crystal, space group, system, theory, remark, result
Ba-Pt-Al compound BaPt₂Al₂, I4/mmm, -, r2SCAN+SOC, -, mean atomic volume 21 A^3/atom
tin mercury selenide Sn₅HgSe₆, C2/m, -, optB88-vdW, -, density of states N(E) averaged over approximately EF ± 0.4 eV 0.300 states/eV per atom
Li₆S₂Se, I4/mmm, +1.5% isotropic strain within the (001) plane, PBEsol, without LO-TO splitting, maximum zone-center phonon frequency (no LO-TO splitting) 472 1/cm
tungsten niobium silicide WNbSi₄, P4/nmm, -, PBEsol, -, mean atomic volume 14 A^3/atom
lanthanum yttrium oxide LaYO₂, R3̄m, P = 4.5 GPa, SevenNet-0+D3(BJ) (machine-learned potential), -, mean atomic volume 20 A^3/atom
Mg₂SnGeAs₄, I4̄, -, HSE06, without LO-TO splitting, maximum zone-center phonon frequency (no LO-TO splitting) 297 1/cm
InGaAs₂O₈, Immm, -, HSE06, -, calculated energy band gap 2.4 eV
V-Fe compound VFe₃, Pm3̄m, +1% strain applied along the [111] axis, LDA, doubtful, density of states N(E) averaged over approximately EF ± 0.2 eV 1.267 states/eV per atom; mean Fermi velocity ⟨vF⟩ 2.882 10⁵ m/s; spin polarization near the Fermi level -25.11 %; maximum atom-resolved spin moment 1.404 μ_B